[vdW-DF-cx] monoclinic GeSi5 [C2], neutral vacancy on the Si sublattice (site 5 of 6), 48-atom supercell, Ge-rich conditions (remark: doubtful: it includes the strain energy of another functional's geometry): formation enthalpy = 2.93 eV